1. ordered BaZr₀.₅Ti₀.₅O₃ (space group Fm-3m, No. 225), neutral vacant Ba site, relative to the pure elements, supercell of 40 atoms: PET-OMat-S (machine-learned potential) formation energy E_f 7.9 eV
2. ordered HfTa₁.₅Nb₀.₅C₃ (space group Pm, No. 6), neutral Hf on the Ta site (site 3 of 3), relative to the pure elements, supercell of 24 atoms: r2SCAN meta-GGA formation energy E_f -0.8 eV
3. Sc3InGa2N6 (space group Cm), neutral In-on-Sc antisite (site 2 of 3), 24-atom cell, from the pure elements: PET-OMAD-S (machine-learned potential) formation energy E_f 4.7 eV
4. TaNbW2S8 (space group Imm2), neutral W vacancy, 24-atom cell, from the pure elements: DFT-LDA (remark: doubtful: it includes the strain energy of another functional's geometry) formation energy E_f 6.2 eV
5. Cd₃S₂Se (space group Cm, No. 8), neutral vacant Cd site (site 5 of 6), relative to the pure elements, supercell of 36 atoms: PW91 (remark: doubtful: it includes the strain energy of another functional's geometry) formation energy E_f 3.4 eV
6. ordered Cd₀.₇₅Zn₀.₂₅Se₀.₅Te₀.₅ (space group P3m1, No. 156), neutral Cd on the Se site (next to 3 Cd and 1 Zn), relative to the pure elements, supercell of 32 atoms: MACE-MPA-0 (machine-learned potential) formation energy E_f 2.7 eV
7. Ga₂NAs (space group P3m1, No. 156), neutral vacant N site, relative to the pure elements, supercell of 36 atoms: PET-OMat-S (machine-learned potential) (remark: doubtful: a label or description may not fit the structure that was computed) formation energy E_f 0.6 eV
8. C49 TiSi₂, neutral interstitial B, 30-atom host supercell, Si-rich regime: GGA-PBEsol formation energy E_f 2.4 eV
9. ordered Zr₁.₅Hf₁.₅N₄ (space group Imm2, No. 44), neutral interstitial Hf, relative to the pure elements, supercell of 28 atoms: GGA-PBEsol (remark: doubtful: it includes the strain energy of another functional's geometry) formation energy E_f -0.1 eV
10. SOD-MgO, neutral interstitial H, 24-atom host supercell, Mg-rich regime: MACE-MPA-0 (machine-learned potential) formation energy E_f 1.0 eV
11. GeBi₂Sb₂Te₇ (space group P-3m1, No. 164), neutral Sb on the Bi site, relative to the pure elements, supercell of 36 atoms: SevenNet-l3i5 (machine-learned potential) (remark: doubtful: it includes the strain energy of another functional's geometry) formation energy E_f 0.2 eV
12. Ga₄Al₃As₇ (space group Cm, No. 8), neutral vacant Ga site (site 3 of 4), relative to the pure elements, supercell of 42 atoms: GGA-PBEsol formation energy E_f 3.3 eV